Computed values

crystal	case	functional	remark	barrier to hop into a neighbouring Ta vacancy [eV]
substitutional Ag on the Ta site in amorphous Ta39Al14N47	mean across local environments, one per site	RPBE on r²SCAN geometries	not checked against measurements; a learned potential made the glass; some hops don't start from their lowest state; sites were chosen for an easy hop of the host's atom	0.40